DFT results

An O atom (bonded to 2 In and 1 Zn; 3.41 Å from the defect) at an O vacancy (charge +2; the missing O was bonded to 2 In and 1 Ga; nearest metals In at 2.2 Å, Ga at 2.3 Å, Zn at 2.8 Å and In at 3.3 Å) in low-density a-InGaZnO4 model with ρ = 4.75 g·cm⁻³ was studied in LAK on r²SCAN geometries (remark: such values missed their lab check; a learned potential made the glass; includes a lasting rearrangement of the glass), where its nuclear quadrupole coupling constant C_Q of ¹⁷O equals 3.94 MHz.
Within r²SCAN with semicore states, an O atom (bonded to 2 Ga and 1 Zn at 1.81 to 2.02 Å) (the higher in coupling of 2 such) in amorphous oxide with a metal composition of In:Ga:Zn = 1:3:2 (quenched sample no. 5, free of defects) (remark: such values missed their lab check; a learned potential made the glass) is found to have a nuclear quadrupole coupling constant C_Q of ¹⁷O of 5.53 MHz.
An O atom (bonded to 1 In and 2 Ga; 3.26 Å from the defect) at an O vacancy (charge 0; the missing O was bonded to 1 In, 2 Ga and 1 Zn; nearest metals Ga at 1.6 Å, In at 1.6 Å, Zn at 1.9 Å, Ga at 3.2 Å and Ga at 3.2 Å) in amorphous oxide with a metal composition of In:Ga:Zn = 1:2:1 was studied in r²SCAN (remark: such values missed their lab check; a learned potential made the glass; includes a lasting rearrangement of the glass), where its nuclear quadrupole coupling constant C_Q of ¹⁷O equals 5.61 MHz and its asymmetry ηQ of the quadrupole coupling tensor equals 0.31.
An O atom (bonded to 3 In; 3.78 Å from the defect) at an O vacancy holding one H (charge -1; as H on metal; the missing O was bonded to 3 In; nearest metals In at 1.8 Å, In at 2.0 Å, In at 2.5 Å, Zn at 2.6 Å and In at 3.6 Å) in amorphous oxide with a metal composition of In:Ga:Zn = 3:1:1 was studied in r²SCAN (remark: such values missed their lab check; a learned potential made the glass; metals trap two of the electrons, and in HSE06 such forms are almost never as stable as charge +1), where its nuclear quadrupole coupling constant C_Q of ¹⁷O equals 4.50 MHz and its asymmetry ηQ of the quadrupole coupling tensor equals 0.67.
Within HSE06 on r²SCAN geometries, an O atom (bonded to 4 Zn; 2.56 Å from the defect) at an O vacancy holding one H (charge +1; as H on metal; the missing O was bonded to 1 In, 1 Ga and 2 Zn; nearest metals Zn at 1.6 Å, In at 2.0 Å, Ga at 2.5 Å, Zn at 3.1 Å and Zn at 3.3 Å) in amorphous In-Ga-Zn oxide (In:Ga:Zn = 1:1:2) (remark: such values missed their lab check; a learned potential made the glass; includes a lasting rearrangement of the glass) is found to have a nuclear quadrupole coupling constant C_Q of ¹⁷O of -1.94 MHz.
Within r²SCAN, an O atom (bonded to 3 Ga; 3.95 Å from the defect) at an O vacancy (charge 0; the missing O was bonded to 3 Ga; nearest metals Ga at 1.6 Å, Ga at 1.6 Å, Ga at 2.3 Å, Ga at 3.3 Å and Ga at 3.7 Å) in amorphous Ga-Zn-O with Ga:Zn = 5:1 (remark: such values missed their lab check; a learned potential made the glass) is found to have a nuclear quadrupole coupling constant C_Q of ¹⁷O of 5.64 MHz and an asymmetry ηQ of the quadrupole coupling tensor of 0.23.
Within LAK on r²SCAN geometries, an O atom (bonded to 3 In at 2.14 to 2.18 Å) in amorphous form of In2O3 (quenched sample no. 1, free of defects) (remark: such values missed their lab check; a learned potential made the glass) is found to have a nuclear quadrupole coupling constant C_Q of ¹⁷O of 4.32 MHz.
Within r²SCAN with semicore states, an O atom (bonded to 3 In and 1 Ga at 1.98 to 2.32 Å) in amorphous oxide with a metal composition of In:Ga:Zn = 4:1:1 (quenched sample no. 4, free of defects) (remark: such values missed their lab check; a learned potential made the glass) is found to have a nuclear quadrupole coupling constant C_Q of ¹⁷O of 2.19 MHz.
An O atom (bonded to 2 In and 1 Zn; 3.66 Å from the defect) at an O vacancy (charge +2; the missing O was bonded to 3 In and 1 Ga; nearest metals In at 2.0 Å, In at 2.4 Å, In at 2.7 Å, Ga at 2.9 Å and In at 3.2 Å) in amorphous oxide with a metal composition of In:Ga:Zn = 4:2:3 was studied in HSE06 on r²SCAN geometries (remark: such values missed their lab check; a learned potential made the glass), where its nuclear quadrupole coupling constant C_Q of ¹⁷O equals 4.72 MHz.
An O atom (neighbours Ga at 1.88 Å (which has 5 O), Zn at 2.00 Å (4 O), In at 2.11 Å (5 O); 2.81 Å from the defect) at interstitial H (charge -1; as H on metal; nearest metals Zn at 1.7 Å, In at 1.9 Å, Zn at 2.8 Å, Zn at 2.9 Å and Zn at 3.2 Å) in amorphous oxide with a metal composition of In:Ga:Zn = 1:3:6 was studied in LAK on r²SCAN geometries (remark: such values missed their lab check; a learned potential made the glass; usually not the lowest form at this charge; the sign means little, as η is near 1), where its nuclear quadrupole coupling constant C_Q of ¹⁷O equals 3.74 MHz and its asymmetry ηQ of the quadrupole coupling tensor equals 1.
An O atom (bonded to 3 Zn; 2.68 Å from the defect) at an O vacancy (charge +2; the missing O was bonded to 1 Ga and 2 Zn; nearest metals Zn at 2.3 Å, Zn at 2.6 Å, Zn at 2.7 Å, Zn at 2.7 Å and Ga at 3.1 Å) in amorphous Ga-Zn-O with Ga:Zn = 1:5 was studied in HSE06 on r²SCAN geometries (remark: such values missed their lab check; a learned potential made the glass; includes a lasting rearrangement of the glass), where its nuclear quadrupole coupling constant C_Q of ¹⁷O equals 4.35 MHz.
An O atom (bonded to 3 Ga at 1.82 to 1.91 Å) in amorphous In-Ga-O with In:Ga = 1:2 (quenched sample no. 1, free of defects) was studied in r²SCAN with semicore states (remark: such values missed their lab check; a learned potential made the glass), where its nuclear quadrupole coupling constant C_Q of ¹⁷O equals 5.69 MHz.